Compound & Symmetry & Functional & Remark & Result \\
\hline
monoclinic C$_{14}$H$_{9}$NOS & P2$_{1}$ & r2SCAN+rVV10 & - & hole effective mass along b 8.2 mₑ; hole effective mass at 3° from the a axis 15 mₑ \\
orthorhombic Cl$_{2}$La$_{4}$OS$_{4}$ & Cmc2$_{1}$ & r2SCAN & - & c-axis electron effective mass 1.4 mₑ; electron mass parallel to the a-axis 4.3 mₑ; electron m* (∥ b) 6.0 mₑ \\
triclinic Au$_{4}$Pd$_{7}$Zr & P$\bar{1}$ & r2SCAN & - & Zr-site V$_{zz}$ 3.03 ×10²¹ V/m²; quadrupole asymmetry parameter for zirconium 0.28; Zr quadrupolar coupling constant C$_{Q}$ (absolute value) 12.9 MHz; highest zero-field quadrupole resonance frequency of the Zr nuclei 3.81 MHz \\
La4Sn2Sb & I-42d & r2SCAN & - & on-site magnetic moment m_La 0.08 μB \\
hexagonal C$_{3}$Sr$_{3}$Te & P$\bar{6}$m2 & r2SCAN & - & E$_{hull}$ 87 meV/atom; cohesive energy per atom 4.98 eV/atom; calculated density 4.17 g/cm3; ΔH$_{f}$ (incl. SOC) -0.617 eV/atom \\
Sr2Mg6AgZn & R-3m & r2SCAN & metallic, and in good metals electrons carry most of the heat & K/G 1.63; longitudinal wave velocity 4.55 km s⁻¹; shear wave velocity 2.64 km s⁻¹; Debye-averaged speed of sound 2.93 km s⁻¹; T$_{Debye}$ 288 K; κ$_{L}$,min 0.60 W/(m K) \\
cubic Mn$_{7}$O$_{12}$Pb & - & r2SCAN+U & - & real part ε$_{1}$ of the complex permittivity for 633 nm light 3.6; imaginary part of the dielectric function at 633 nm 3.6 \\
rhombohedral GaPt$_{3}$Sc$_{4}$ & R$\bar{3}$m & r2SCAN & - & volume-normalised absorption cross-section of a small spherical particle in water over 400–700 nm 24 μm²/μm³; volume-normalised absorption cross-section of a small spherical particle in water over 700–1350 nm 6.3 μm²/μm³ \\